{"formula": "V3MoO6", "sg": "R-3, rhombohedral", "case": "start: HSE06", "xc": "spin-polarised G₀W₀@HSE06 (with PBEsol+U's spin-orbit coupling added)", "SOC-corrected G₀W₀ bandgap (HSE06 starting point) [eV]": 1.84, "CBM spin splitting (G0W0+SOC, HSE06 starting point) [eV]": 0.00, "energy of the lowest unoccupied d state above the CBM (G0W0 on HSE06, with SOC) [eV]": 0.00}
{"formula": "ScV2O6", "sg": "Cm, monoclinic", "case": "start: HSE06", "xc": "spin-polarised G₀W₀@HSE06 (with r²SCAN+U's spin-orbit coupling added)", "SOC-corrected G₀W₀ bandgap (HSE06 starting point) [eV]": 2.45, "CBM spin splitting (G0W0+SOC, HSE06 starting point) [eV]": 0.00, "energy of the lowest unoccupied d state above the CBM (G0W0 on HSE06, with SOC) [eV]": 0.00}
{"formula": "MnSnF6", "sg": "R-3, rhombohedral", "case": "start: HSE06", "xc": "spin-polarised G₀W₀@HSE06 (with r²SCAN+U's spin-orbit coupling added)", "SOC-corrected G₀W₀ bandgap (HSE06 starting point) [eV]": 6.80, "CBM spin splitting (G0W0+SOC, HSE06 starting point) [eV]": 0.00, "energy of the lowest unoccupied d state above the CBM (G0W0 on HSE06, with SOC) [eV]": 4.18}
{"formula": "In2V2O7", "sg": "Cm, monoclinic", "case": "start: HSE06", "xc": "spin-polarised G₀W₀@HSE06 (with r²SCAN+U's spin-orbit coupling added)", "SOC-corrected G₀W₀ bandgap (HSE06 starting point) [eV]": 2.52, "CBM spin splitting (G0W0+SOC, HSE06 starting point) [eV]": 0.35, "energy of the lowest unoccupied d state above the CBM (G0W0 on HSE06, with SOC) [eV]": 0.00}